Computed values

Q: What does HSE06 (relaxed in HSE06) give for H_i in a-In-Ga-Zn-O (In:Ga:Zn = 2:1:2) (161-atom cell, configuration 7, Fermi energy at the conduction band edge, ½H₂ reference) (remark: a learned potential made the glass; the activation energy is too high, to judge by measurements)?
A: The sum of the lowest formation energy and the long-range migration barrier, charge +1 is 0.02 eV.

Q: What does r2SCAN on r2SCAN+rVV10 geometries give for a free-standing (010) slab of polar orthorhombic (Pca21) HfO₂ with 2 cation layers (polar axis along c, clean surfaces) (remark: not checked against measurements; it may have no barrier to the lower form; only metastable)?
A: The surface energy γ (mean of both faces) is 1.96 J/m^2, the relative energy ΔE referenced to monoclinic P21/c bulk is 1667.8 meV per cation and the magnitude of the vacuum-level offset between the two faces is 0.01 eV.

Q: What does r2SCAN+rVV10//rev-vdW-DF2 give for the formation of 2 H* from surface-bound H₂ on the (0001) facet of Ru with PF₃ already adsorbed at an areal density of 2.9 nm⁻² (simulation cell of 1.02 nm² in the surface plane) (remark: not checked against measurements)?
A: The surface reaction energy ΔE, each adsorbate in its own cell is -0.64 eV.

Task: estimate the DFT (r2SCAN) result for an O atom (bonded to 1 Ga and 3 Zn; 3.83 Å from the defect) at interstitial H (charge +1; as a hydroxyl; nearest metals Zn at 2.3 Å, Zn at 2.4 Å, Zn at 2.5 Å, Ga at 2.8 Å and Zn at 2.8 Å) in amorphous In-Ga-Zn-O (In:Ga:Zn = 1:3:6) (remark: such values missed their lab check; a learned potential made the glass).
Answer: nuclear quadrupole coupling constant C_Q of ¹⁷O -2.96 MHz and asymmetry parameter of the nuclear quadrupole interaction 0.18